First-principles data

Within scalar-relativistic LDA, an isolated system of one neutral magnesium atom and one neutral tungsten atom (unrestricted formalism, lowest electronic state obtained) (remark: unlike r2SCAN's) is found to have a number of excess majority-spin electrons at a distance of 0.5 Å of 2 and a number of excess majority-spin electrons at a distance of 1.8 Å of 4.
Within scalar-relativistic ωB97M-V, an isolated system of one neutral bromine atom and one neutral cesium atom (unrestricted formalism, lowest electronic state obtained) (remark: unlike r2SCAN's) is found to have a number of excess majority-spin electrons at a distance of 1.4 Å of 0.00.
an isolated system of one neutral cobalt atom and one neutral barium atom (unrestricted formalism, lowest electronic state obtained) was studied in scalar-relativistic Hartree-Fock (remark: unlike r2SCAN's), where its number of excess majority-spin electrons at a distance of 0.45 Å equals 3 and its number of excess majority-spin electrons at a distance of 2 Å equals 3.
Within scalar-relativistic CCSD(T), an isolated pair of neutral C and Ar atoms (lowest electronic state found, spin-unrestricted) (remark: unlike r2SCAN's) is found to have a number of excess majority-spin electrons at a distance of 0.1 Å of 2.
an isolated system of one neutral silver atom and one neutral cadmium atom (unrestricted formalism, lowest electronic state obtained) was studied in scalar-relativistic r²SCAN, where its number of excess majority-spin electrons at a distance of 0.8 Å equals 1, its number of excess majority-spin electrons at a distance of 0.9 Å equals 3, its number of excess majority-spin electrons at a distance of 1 Å equals 3, its number of excess majority-spin electrons at a distance of 1.1 Å equals 3, its number of excess majority-spin electrons at a distance of 1.2 Å equals 3 and its number of excess majority-spin electrons at a distance of 1.3 Å equals 1.
Within scalar-relativistic r²SCAN, an isolated system of one neutral lithium atom and one neutral chromium atom (unrestricted formalism, lowest electronic state obtained) is found to have a number of excess majority-spin electrons at a distance of 0.3 Å of 1, a number of excess majority-spin electrons at a distance of 0.35 Å of 1, a number of excess majority-spin electrons at a distance of 0.4 Å of 1, a number of excess majority-spin electrons at a distance of 0.45 Å of 1, a number of excess majority-spin electrons at a distance of 0.5 Å of 1 and a number of excess majority-spin electrons at a distance of 0.6 Å of 1.
an isolated system of one neutral potassium atom and one neutral molybdenum atom (unrestricted formalism, lowest electronic state obtained) was studied in scalar-relativistic LDA (remark: unlike r2SCAN's), where its number of excess majority-spin electrons at a distance of 1.8 Å equals 3.
an isolated system of one neutral nitrogen atom and one neutral vanadium atom (unrestricted formalism, lowest electronic state obtained) was studied in scalar-relativistic r²SCAN, where its number of excess majority-spin electrons at a distance of 1.4 Å equals 2.
Within scalar-relativistic PBE0, an isolated system of one neutral iron atom and one neutral cobalt atom (unrestricted formalism, lowest electronic state obtained) (remark: unlike r2SCAN's) is found to have a number of excess majority-spin electrons at a distance of 1.4 Å of 3.
Within scalar-relativistic Hartree-Fock, an isolated system of one neutral palladium atom and one neutral iodine atom (unrestricted formalism, lowest electronic state obtained) (remark: unlike r2SCAN's) is found to have a number of excess majority-spin electrons at a distance of 0.35 Å of 3, a number of excess majority-spin electrons at a distance of 0.45 Å of 3 and a number of excess majority-spin electrons at a distance of 0.6 Å of 3.
an isolated atom of tungsten (lowest unrestricted SCF solution found) was studied in scalar-relativistic r²SCAN (remark: lacks spin-orbit coupling, which matters here), where its net number of unpaired spins equals 6.
Within scalar-relativistic r²SCAN, an isolated pair of neutral H and Fe atoms (lowest electronic state found, spin-unrestricted) is found to have a number of excess majority-spin electrons at a distance of 1.2 Å of 3 and a number of excess majority-spin electrons at a distance of 1.3 Å of 3.
Within scalar-relativistic ωB97M-V, an isolated system of one neutral yttrium atom and one neutral tellurium atom (unrestricted formalism, lowest electronic state obtained) (remark: unlike r2SCAN's) is found to have a number of excess majority-spin electrons at a distance of 1.6 Å of 1.
Within scalar-relativistic r²SCAN, an isolated pair of neutral K and Ti atoms (lowest electronic state found, spin-unrestricted) is found to have a number of excess majority-spin electrons at a distance of 0.2 Å of 1, a number of excess majority-spin electrons at a distance of 0.25 Å of 3, a number of excess majority-spin electrons at a distance of 0.3 Å of 3, a number of excess majority-spin electrons at a distance of 0.35 Å of 3, a number of excess majority-spin electrons at a distance of 0.4 Å of 1 and a number of excess majority-spin electrons at a distance of 0.45 Å of 1.
an isolated pair of neutral H and K atoms (lowest electronic state found, spin-unrestricted) was studied in scalar-relativistic CCSD(T) (remark: unlike r2SCAN's), where its number of excess majority-spin electrons at a distance of 0.2 Å equals 0.00.
an isolated system of one neutral tellurium atom and one neutral xenon atom (unrestricted formalism, lowest electronic state obtained) was studied in scalar-relativistic r²SCAN, where its number of excess majority-spin electrons at a distance of 3 Å equals 2, its number of excess majority-spin electrons at a distance of 3.25 Å equals 2, its number of excess majority-spin electrons at a distance of 3.5 Å equals 2 and its number of excess majority-spin electrons at a distance of 3.75 Å equals 2.